DFT results

compound, symmetry, system, method, remark, a_iso(⁷³Ge) [MHz], anisotropic ⁷³Ge hyperfine coupling constant b (A∥ = a + 2b) [MHz]
zinc blende Si0.5Ge0.5, -, "vacancy-hydrogen pair (V_Si–H_i), an ordered alloy, charge -1, spin 1, about C3v symmetry, nucleus: Ge with 3 Si at 2.40 to 2.43 Å and 1 H at 2.74 Å, with the most spin, mean of 3 alike", PBEsol on HSE06 geometries, the isotropic part lacks core polarization, -79.6, -4.87
hexagonal germanium oxide, -, "missing oxygen atom (V_O), charge +1, spin 1/2, about C1 symmetry, nucleus: Ge with 3 O at 1.76 to 1.77 Å, with the most spin", r2SCAN on HSE06 geometries, this charge is never the stable one; the isotropic part lacks core polarization, -610, -21.3
diamond-cubic germanium, Fd-3m, "vacancy-oxygen pair (V_Ge–O_i), at the measured lattice, charge -1, spin 1/2, about Cs symmetry, nucleus: Ge with 4 Ge at 2.46 to 2.55 Å, 5.55 Å from the atom with the most spin", PBEsol on HSE06 geometries, probably depends on the cell's size; sensitive to the k-mesh; the isotropic part lacks core polarization, -26.9, -1.79